Calculated properties

Q: What does PBE0-D3(BJ)//ωB97X-D3(BJ) give for the gas-phase dissociative ionization e⁻ + ZnCl(OSiH3) → ZnCl⁺ + SiH3O + 2 e⁻ (remark: not checked against measurements)?
A: The thermochemical threshold energy at 0 K is 13.14 eV.

Q: What does one-shot HSE06 on r²SCAN+rVV10 orbitals and geometries give for a free-standing (010) film of 6 cation layers cut from polar orthorhombic (Pca21) ZrO2 (polar axis c, at -1.5% biaxial strain, bare) (remark: this method missed its lab check; the k-mesh can miss a band edge)?
A: The ionisation energy (from the bulk band edge, mean of both faces) is 8.28 eV.

Q: What does HISS give for Br on O's site in alpha-quartz SiO2 [P3221] (net spin 1 μB at charge 0 and 0 μB at charge -1) (remark: such values missed their lab check)?
A: The relaxation energy (charge 0, from the geometry of charge -1) is 2.85 eV, the Huang Rhys factor (charge 0, from the geometry of charge -1) is 120, the effective phonon energy (charge 0, along the 0/-1 configuration coordinate) is 21 meV, the relaxation energy (charge -1, from the geometry of charge 0) is 1.97 eV, the Huang Rhys factor (charge -1, from the geometry of charge 0) is 66 and the effective phonon energy (charge -1, along the 0/-1 configuration coordinate) is 26 meV.

Task: estimate the r2SCAN meta-GGA result for a B interstitial defect in α-quartz germania [P3$_{1}$21, no. 152] (at the global minimum of its migration energy profile) (remark: not checked against measurements).
Answer: relaxation volume (charge +1, Fermi level at the valence band top) 13.2 Å³ and relaxation volume (charge +1, Fermi level at the conduction band bottom) 19.9 Å³

Task: estimate the DFT (PBEsol) result for the band of the Si-Si stretch of Si bonded to three Cl and Si (mixed with the symmetric Si-Cl stretch of Cl bonded to Si; one mode per cell) at the reacting site after the step SiHCl3(g) → SiCl3* + H* (at the two atoms of one dimer (bare Si and bare Si)) on clean Si(001)-(2×1) surface (2.4 nm² supercell) (remark: the product may have lower forms).
Answer: harmonic wavenumber 530 cm-1

Task: estimate the r2SCAN meta-GGA result for YAlSi [Cmcm] (r2SCAN structure, axes a < c < b).
Answer: product ρλ of resistivity and mean free path (constant mean free path, along a) 13.2 ×10⁻¹⁶ Ω m², product ρλ of resistivity and mean free path (constant mean free path, along b) 34.4 ×10⁻¹⁶ Ω m², product ρλ of resistivity and mean free path (constant mean free path, along c) 20.3 ×10⁻¹⁶ Ω m² and product ρλ of resistivity and mean free path (constant mean free path, from the conductivity's mean over directions) 19.5 ×10⁻¹⁶ Ω m²

Q: What does r²SCAN+rVV10 give for a β-Ga$_{2}$O$_{3}$(100) slab in vacuum (4 cation layers, bulk space group C2/m) (clean slab, indexed to a 12.2 × 3.0 × 5.8 Å bulk cell) (remark: not checked against measurements; the k-mesh can miss a band edge)?
A: The ionisation energy (mean of both faces) is 7.34 eV, the electron affinity (mean of both faces) is 4.46 eV and the calculated band gap (counting any surface states) is 2.9 eV.

Q: What does r2SCAN meta-GGA give for a Ga atom (bonded to 4 O; 1.76 Å from the defect) at an O vacancy (charge +2; the missing O was bonded to 2 Ga and 2 Zn; nearest metals Ga at 1.8 Å, Ga at 2.4 Å, Zn at 2.5 Å, Zn at 2.8 Å and Zn at 2.8 Å) in amorphous Ga-Zn oxide (Ga:Zn = 1:1) (remark: such values missed their lab check; a learned potential made the glass; includes a lasting rearrangement of the glass)?
A: The quadrupole coupling C_Q of ⁷¹Ga is -15.7 MHz and the field-gradient asymmetry η is 0.48.

Task: estimate the HISS result for an H interstitial defect near the Al$_{2}$O$_{3}$–Al$_{0.25}$Ga$_{0.75}$N(0001) interface (5.0 Å into the amorphous Al2O3 from interface 1, the Ga face, (0001), of Al0.25Ga0.75N against Al2O3, bonded to 1 O at charge +1, bonded to 2 Al at charge -1, Fermi level at the VBM of Al0.25Ga0.75N, against H2 molecules) (remark: one site in one model; not checked against measurements).
Answer: formation energy (charge +1) -3.08 eV

Task: estimate the r²SCAN ΔSCF on r²SCAN+rVV10 geometries result for a C atom (bonded to 2 O, and to 2 Mo of the surface) of intact adsorbed CO2 on Mo(110), with half a layer of O in threefold hollows (2×1) (coverage 0.89 per nm²) (remark: not checked against measurements).
Answer: core-level C 1s binding-energy shift (relative to C bonded to 2 O in gaseous CO2, after adding the adsorbate-free surface's work function) -6.47 eV, initial-state part of the C 1s shift (relative to C bonded to 2 O in gaseous CO2, after adding the adsorbate-free surface's work function) -1.08 eV and final-state (screening) part of the C 1s shift (relative to C bonded to 2 O in gaseous CO2, after adding the adsorbate-free surface's work function) -5.39 eV

Q: What does r2SCAN meta-GGA give for an extra Si atom in amorphous WSi2 (relaxed from the largest voids, mean over sites) (remark: this method missed its lab check; a learned potential made the glass; single hops understate the barrier to diffusion)?
A: The barrier of the easiest single hop is 0.79 eV and the solution energy at the easiest hop's saddle (against bulk Si) is 1.32 eV.

Q: What does r2SCAN meta-GGA give for the 12 non-hydroxyl O atoms (those within 4 Å of the defect) at interstitial H (charge -1; as a hydroxyl; nearest metals Zn at 2.4 Å, In at 2.6 Å, In at 3.0 Å, Ga at 3.2 Å and Ga at 3.2 Å) in amorphous InGaZnO$_{4}$ with a low mass density of 5.24 g cm⁻³ (remark: not checked against measurements; a learned potential made the glass; metals trap two of the electrons, and in HSE06 such forms are almost never as stable as charge +1; includes a lasting rearrangement of the glass; without the cell's charged background, about 0.2 eV higher per unit of positive charge)?
A: The mean initial-state O 1s binding-energy shift (relative to the same atoms without the defect) is -0.03 eV.

In the lab, AgNbO3 (phase not stated) shows a band gap of 2.9 eV.
Q: What does HSE06 on r²SCAN+rVV10 geometries give for AgNbO3 [P21/c]?
A: The calculated band gap is 3.1 eV.

Q: What does r²SCAN+rVV10//rev-vdW-DF2 give for the reaction H2* → 2 H* on Si-terminated tetragonal MoSi2(112) precovered with 16.9 Si per nm² (1.24 nm² surface supercell) (remark: not checked against measurements; the surface itself rearranges; the layer rearranges into a lower form than its reference; the layer has a lower arrangement that the search missed)?
A: The reaction energy (each species adsorbed separately) is -1.57 eV.

Q: What does HSE06 on r²SCAN geometries give for a Ga atom (bonded to 4 O at 1.84 to 1.86 Å) in amorphous indium gallium zinc oxide with an atomic ratio of In:Ga:Zn = 1:3:2 (quenched, defect-free, sample ID 4) (remark: such values missed their lab check; a learned potential made the glass)?
A: The quadrupole coupling C_Q of ⁷¹Ga is 7.4 MHz.

Q: What does HSE06 hybrid DFT give for La on Ti's site in tetragonal BaTiO3 [P4mm] (remark: the perfect host is probably unstable at 0 K)?
A: The distance from the La atom to its nearest neighbour, O (charge 0) is 2.23 Å, the displacement of the La atom from the lattice site (charge 0) is 0.11 Å, the distance from the La atom to its nearest neighbour, O (charge -1) is 2.24 Å and the displacement of the La atom from the lattice site (charge -1) is 0.06 Å.

Q: What does rev-vdW-DF2 give for CCHCCHC adsorbed on Ru(10-11) (remark: this method missed its lab check)?
A: The formation energy (against CH4(g) and H2(g)) is 4.54 eV.

Q: What does r2SCAN meta-GGA give for a Zn atom (bonded to 4 O at 1.92 to 2.13 Å) in amorphous indium gallium zinc oxide with an atomic ratio of In:Ga:Zn = 3:2:1 (quenched, defect-free, sample ID 2) (remark: such values missed their lab check; a learned potential made the glass)?
A: The quadrupole coupling C_Q of ⁶⁷Zn is 21.2 MHz and the field-gradient asymmetry η is 0.47.

Task: estimate the transition-state theory on HSE06-D3(BJ)//r²SCAN+rVV10 result for the reaction C2H5S* + H2 → EtSH + H* at a full inhibitor layer of ethanethiol (bound by EtSH + OH* → C2H5S* + H2O; 4.5 per nm²) on amorphous Al$_{2}$O$_{3}$ surface with an OH density of 7.2 nm⁻² (10 Pa gas pressure, 1.11 nm² cell) (remark: r2SCAN+rVV10 missed its lab check on layers' densities and losses; an approximate top, which may be no true saddle; one patch of a glass that a learned potential made; the slab has a lower form).
Answer: log10 of the net rate per site in s⁻¹, ignoring competing reactions (150 °C) -15.1, log10 of the net rate per site in s⁻¹, ignoring competing reactions (250 °C) -11.8, log10 of the net rate per site in s⁻¹, ignoring competing reactions (350 °C) -9.6 and log10 of the net rate per site in s⁻¹, ignoring competing reactions (450 °C) -7.9

Q: What does RPBE//r²SCAN+rVV10 give for the removal of one surface atom as AgBr(g) on Br-covered Ag(100) at a coverage of 0.8 Br atoms/nm², starting from the clean surface (surface unit cell of 1.33 nm²) (remark: not checked against measurements; an upper bound)?
A: The removal energy (at the easiest site found, with any ligands taken from the surface) is 2.05 eV.

Task: estimate the HSE06 (partly with r²SCAN force constants) + T-matrix and Boltzmann transport result for As on Si's site in beta-Si3N4 [P63/m] (charge +1, no free-carrier scattering, 1e20 defects/cm³, averaged over directions) (remark: the same calculation in r2SCAN missed its lab check on dopants that give free carriers; the defect's scattering is probably a little low; this method makes the pure crystal's conductivity far too high).
Answer: added thermal resistivity at 300 K 3.8 m K/kW

Q: What does r²SCAN+rVV10 on rescaled rev-vdW-DF2 geometries give for one Cl atom replacing one Al atom 1.1 Å under the Al-terminated (110) face of Al$_{3}$Ti (Cl moves off-site on relaxation) (remark: the same calculation in rev-vdW-DF2 missed its lab check on pure metals)?
A: The substitution energy (Cl taken from gaseous HCl minus ½ H2, Al returned to solid Al) is 1.00 eV and the segregation energy (from the like site 4.0 Å deep, negative if this site is favored) is -0.75 eV.

Q: What does transition-state theory on rev-vdW-DF2//r²SCAN+rVV10 give for RuO4 adsorbed on a full inhibitor layer of trimethoxy(propyl)silane (bound by Si(nPr)(OMe)3 → SiC5H13O2* + CH3O*; 1.7 per nm²) on bare TiN(100) surface (1.78 nm² surface unit cell) (remark: not checked against measurements; with estimated vibrations)?
A: The Arrhenius activation energy of molecular desorption (250 °C) is 3.02 eV, the log10 of the rate constant of molecular desorption in s⁻¹ (150 °C) is -18.1, the log10 of the rate constant of molecular desorption in s⁻¹ (250 °C) is -11.3 and the log10 of the rate constant of molecular desorption in s⁻¹ (350 °C) is -6.6.

Q: What does r²SCAN-D4//ωB97X-D3(BJ) give for the gas-phase electron-impact dissociative ionization e + SnCl$_{2}$(AsH$_{3}$) → SnCl$_{2}$⁺ + AsH$_{3}$ + 2e (remark: not checked against measurements)?
A: The thermochemical threshold energy at 0 K is 10.18 eV.